Computed values

PBEsol run on monoclinic Mo2Al3 (C2/m) (remark: without LO-TO splitting) finished: top optical phonon = 374 cm-1
GFN1-xTB (tight binding) run on SbGa3P4 (P3m1) (remark: without LO-TO splitting) finished: top optical phonon = 342 cm-1
rVV10 run on monoclinic In2BiSbS2 (Cm), -3% uniaxial strain along [010], other dimensions held (remark: without LO-TO splitting) finished: top optical phonon = 254 cm-1
r²SCAN run on hexagonal NaGeSb (P6_3mc), -1% biaxial strain in the (0001) plane (remark: without LO-TO splitting) finished: top optical phonon = 230 cm-1